{"compound": "TiP", "space_group": "P63/mmc", "system": "interstitial He", "method": "r2SCAN meta-GGA", "binding energy (BE) of one additional He atom [eV]": -2.97, "effective volume of one added helium atom [Å³]": 7.0, "change in total magnetization of the cell upon insertion of one He atom [Bohr magnetons]": 0.00}
{"compound": "Ta3S2", "space_group": "#39", "system": "He_i", "method": "r2SCAN meta-GGA", "binding energy (BE) of one additional He atom [eV]": -0.40, "effective volume of one added helium atom [Å³]": 3.5, "change in total magnetization of the cell upon insertion of one He atom [Bohr magnetons]": 0.00}
{"compound": "Zr2MgN3", "space_group": "#62", "system": "He_i", "method": "r2SCAN meta-GGA", "binding energy (BE) of one additional He atom [eV]": -3.41, "effective volume of one added helium atom [Å³]": 5.4, "change in total magnetization of the cell upon insertion of one He atom [Bohr magnetons]": 0.00}
{"compound": "La2C2Se", "space_group": "#15", "system": "He_i", "method": "r2SCAN meta-GGA", "binding energy (BE) of one additional He atom [eV]": -1.04, "effective volume of one added helium atom [Å³]": 6.5, "change in total magnetization of the cell upon insertion of one He atom [Bohr magnetons]": 0.00}
{"compound": "HfTaC2", "space_group": "R-3m", "system": "interstitial He", "method": "r2SCAN meta-GGA", "binding energy (BE) of one additional He atom [eV]": -5.14, "effective volume of one added helium atom [Å³]": 5.2, "change in total magnetization of the cell upon insertion of one He atom [Bohr magnetons]": 0.00}
{"compound": "TiSc5N6", "space_group": "#12", "system": "He_i", "method": "r2SCAN meta-GGA", "binding energy (BE) of one additional He atom [eV]": -3.48, "effective volume of one added helium atom [Å³]": 5.2, "change in total magnetization of the cell upon insertion of one He atom [Bohr magnetons]": 0.00}
{"compound": "NbP2", "space_group": "C2/m", "system": "interstitial He", "method": "r2SCAN meta-GGA", "remark": "in a cell of 18 atoms", "binding energy (BE) of one additional He atom [eV]": -2.66, "effective volume of one added helium atom [Å³]": 6.1}
{"compound": "yttrium carbodiimide", "space_group": "#12", "system": "He_i", "method": "r2SCAN meta-GGA", "binding energy (BE) of one additional He atom [eV]": -0.51, "effective volume of one added helium atom [Å³]": 2.0, "change in total magnetization of the cell upon insertion of one He atom [Bohr magnetons]": 0.00}
{"compound": "Ga2Ti3N", "space_group": "#213", "system": "He_i", "method": "r2SCAN meta-GGA", "binding energy (BE) of one additional He atom [eV]": -3.51, "effective volume of one added helium atom [Å³]": 7.2, "change in total magnetization of the cell upon insertion of one He atom [Bohr magnetons]": 0.00}
{"compound": "ZnHf3N", "space_group": "#63", "system": "He_i", "method": "r2SCAN meta-GGA", "binding energy (BE) of one additional He atom [eV]": -2.79, "effective volume of one added helium atom [Å³]": 4.5, "change in total magnetization of the cell upon insertion of one He atom [Bohr magnetons]": 0.00}
{"compound": "FeSc3C4", "space_group": "#71", "system": "He_i", "method": "r2SCAN meta-GGA", "remark": "in a cell of 32 atoms", "binding energy (BE) of one additional He atom [eV]": -2.01, "effective volume of one added helium atom [Å³]": 3.4}
{"compound": "Fe5SiB2", "space_group": "I4/mcm", "system": "interstitial He", "method": "r2SCAN meta-GGA", "binding energy (BE) of one additional He atom [eV]": -3.81, "effective volume of one added helium atom [Å³]": 7.3, "change in total magnetization of the cell upon insertion of one He atom [Bohr magnetons]": 0.07}